Simulation summary

According to r2SCAN+rVV10, an O atom (bonded to H and C; donating an H bond to F) of intact adsorbed HCOOH on a-HfO$_{2}$ with F coverage of 6.7 nm⁻² (coverage 0.84 per nm²) (remark: one small patch, and a learned potential made the glass; the surface is metastable, as it has a lower form; at best metastable, as a reacted form is lower; a bond of the surface opens) has a bond length O-H of 1.03 Å, a bond length O-C of 1.27 Å, a hydrogen-bond length from H to its acceptor (donated to F) of 1.44 Å and a height above the adsorbate-free surface's top heavy atom of 0.4 Å.

According to r2SCAN+rVV10, an O atom (in C8H24N4O3Ta; bonded to H and O) of the adsorbed product of the step O-Ta(NMe2)4* + O3 → O-Ta(NMe2)3(NMeCH2-OOOH)* (earlier: Ta(NMe2)5 binds at O-H and loses NMe2 as HNMe2) on α-cristobalite SiO2(101) with 4.9 single silanols per nm² (coverage 0.61 per nm²) (remark: the product may have lower forms) has a bond length O-H of 0.97 Å, a bond length O-O of 1.41 Å and a height above the adsorbate-free surface's top heavy atom of 1.3 Å.

According to r2SCAN+rVV10, an O atom (bonded to H and C; donating an H bond to O) of intact adsorbed acetylacetone (enol) on bare (010)-oriented β-Ga$_{2}$O$_{3}$ surface (coverage 0.73 per nm²) (remark: the surface is metastable, as it has a lower form; at best metastable, as a reacted form is lower; a bond of the surface opens) has a bond length O-H of 0.98 Å, a bond length O-C of 1.39 Å, a hydrogen-bond length from H to its acceptor (donated to O) of 1.91 Å and a height above the adsorbate-free surface's top heavy atom of 2.2 Å.

At the r2SCAN+rVV10 level, an O atom (bonded to H and C; donating an H bond to O) of intact adsorbed hexafluoroacetylacetone (enol) on fluorinated wurtzite ZnO(10-10) (F coverage 11.9 nm⁻²) (coverage 0.75 per nm²) (remark: the surface is metastable, as it has a lower form; at best metastable, as a reacted form is lower; a bond of the surface opens) shows a bond length O-H of 1.00 Å, a bond length O-C of 1.30 Å, a hydrogen-bond length from H to its acceptor (donated to O) of 1.68 Å and a height above the adsorbate-free surface's top heavy atom of 1.9 Å.

According to r2SCAN+rVV10, a surface O atom (bonded to H and Al, and to Si of the adsorbate; donating an H bond to O; level with the adsorbate-free surface's top heavy atom) beside intact adsorbed SiH2Cl2 on AlN(10-10) with 1 ML of OH on Al and 1 ML of H on N (1 ML = one per top-layer atom of that element) (coverage 1.08 per nm²) (remark: the surface is metastable, as it has a lower form) has a bond length O-H of 1.08 Å, a bond length O-Al of 1.81 Å, a bond length O-Si (to the adsorbate) of 1.71 Å and a hydrogen-bond length from H to its acceptor (donated to O) of 1.38 Å.

According to r2SCAN+rVV10, an O atom (in OH; bonded to H, and to Si of the surface) of reacted H2O2 (split into 2 × OH (on Si)) on (100)-oriented Si$_{0.5}$Ge$_{0.5}$ in the 2×1 dimer reconstruction with one chemisorbed Cl at every dimer atom (coverage 0.82 per nm²) (remark: one random arrangement of the alloy; other products may be lower) has a bond length O-H of 0.96 Å, a bond length O-Si (to the surface) of 1.66 Å and a height above the adsorbate-free surface's top heavy atom of -0.1 Å.

At the r2SCAN+rVV10 level, an O atom (in OH; bonded to H, and to Ti of the surface) of the adsorbed product of the step H2O → OH* + H* (H2O dissociates at a bond to H) on clean TiN(100) (coverage 0.86 per nm²) (remark: the product may have lower forms) shows a bond length O-H of 0.97 Å, a bond length O-Ti (to the surface) of 1.83 Å and a height above the adsorbate-free surface's top heavy atom of 2.0 Å.

At the r2SCAN+rVV10 level, a surface O atom (bonded to H and Zr, and to Cl of the adsorbate; 0.9 Å above the adsorbate-free surface's top heavy atom) beside intact adsorbed Cl2 on hydroxylated monoclinic ZrO2(-111), with 4.5 bridging OH per nm² (coverage 0.75 per nm²) (remark: at best metastable, as a reacted form is lower; a bond of the surface opens) shows a bond length O-H of 0.97 Å, a bond length O-Zr of 2.28 Å and a bond length O-Cl (to the adsorbate) of 1.97 Å.

According to r2SCAN+rVV10, a surface O atom (bonded to H, and to Si of the adsorbate; accepting 2 H bonds from O, donating an H bond to O; 1.4 Å above the adsorbate-free surface's top heavy atom) beside reacted SiMe3Cl (split into C3H10OSi (with OH from the slab, with no bond to the surface) and Cl (on Ga)) on OH/H$_{2}$O-terminated GaN(0001) (3:1, one adsorbate on each top Ga atom) (coverage 0.95 per nm²) (remark: the slab has an unscreened polarization field; the surface is metastable, as it has a lower form; other products may be lower) has a bond length O-H of 1.03 Å, a bond length O-Si (to the adsorbate) of 1.67 Å, a shortest hydrogen-bond length from H to its acceptor (accepted from O) of 1.54 Å and a hydrogen-bond length from H to its acceptor (donated to O) of 1.46 Å.

According to r2SCAN+rVV10, a surface O atom (bonded to H and 2 Al, and to In of the adsorbate; donating an H bond to O; level with the adsorbate-free surface's top heavy atom) beside intact adsorbed In(NMe2)3 on hydroxylated α-Al$_{2}$O$_{3}$(0001) slab carrying 15.3 bridging OH groups per square nanometer of surface (coverage 0.73 per nm²) has a bond length O-H of 0.99 Å, a shortest bond length O-Al of 1.90 Å, a longest bond length O-Al of 2.02 Å, a bond length O-In (to the adsorbate) of 2.20 Å and a hydrogen-bond length from H to its acceptor (donated to O) of 1.78 Å.